First-principles data

Formula	Symmetry	System	Theory	Epitaxial strain on Si(001) (best simple match) [%]	Smallest commensurate supercell area on Si(001) with at most 2% strain [Å²]
K2ThCl6	I4/mmm	substrate: Si(001)	r2SCAN+rVV10	17.9	118